DFT results

The (010) surface of CoWP in Pnma (3.8 Å film) was studied in PBE, where its average nearest-neighbour interatomic distance equals 2.299 Å, its extent of the slab's atomic coordinates along the surface normal equals 2.243 Å and its separation of the closest pair of atoms equals 2.200 Å.
Within PBE, the (100) surface of rutile vanadium(IV) oxide (film thickness 11.3 Å) is found to have a WF of 5.62 eV. As measured, VO2 (P21/c) has a work function of 4.81 eV.
alpha-scandium was studied in PBE, where its DOS near EF (about ±0.2 eV) equals 1.907 states/eV per atom and its average vF equals 2.477 10⁵ m/s.
A neutral Cu interstitial in chalcopyrite AgInSe2 in I-42d (32-atom cell, from the pure elements) was studied in r2SCAN, where its formation enthalpy equals 1.61 eV.